r²SCAN predicts that CsLaTl₂I₆ in R3, rhombohedral (on the lattice of RbLaTl2I6) has a lowest optical-branch frequency at the BZ center (negative for an imaginary mode) of 20.98 cm^-1. rVV10 gives H₃SBr in R3m, rhombohedral (+3% uniaxial strain along [1-100]) a calculated energy band gap of 4.04 eV. HSE predicts that K₄Cu₄SeS₃ in Imm2, orthorhombic (-1.2% biaxial strain in the (010) plane) has an average volume per atom of 22.3 Å³ per atom. HSE predicts that HfRh₄Zn₂Ga in P4/mmm, tetragonal has an average volume per atom of 14.2 Å³ per atom. LDA predicts that NaGaSiO₄ in I4̄, tetragonal (remark: without LO-TO splitting) has a highest optical phonon frequency at Γ of 920 cm^-1. r2SCAN+rVV10 gives MgPd₃Ni₂ in P3̄m1, trigonal a magnetic moment per atom of 0.35 Bohr magnetons per atom. PET-OMat-S (machine-learned potential) predicts that In₄As₃P in Cm, monoclinic has a maximum zone-centre vibrational frequency of the computational cell of 282.0 cm^-1 and an E_mix (ref. InP and InAs, both P63mc) of 5.589 meV per atom. rMS-RPBEl predicts that MgCd₃SeTe₃ in P3m1, trigonal (+1.5% uniaxial strain along [11-20], other dimensions held) has a strain energy Es of 0.884 meV per atom and a σ (uniaxial, tension positive) of 0.801 GPa.